Q: What does DFT (r2SCAN) give for InAcTe₂ in #11?
A: The E_f is -1.33 eV atom⁻¹.